{"formula": "MgHfN₂", "sg": "P3m1, no. 156", "xc": "r²SCAN", "shear modulus [GPa]": 76, "Young's modulus [GPa]": 199}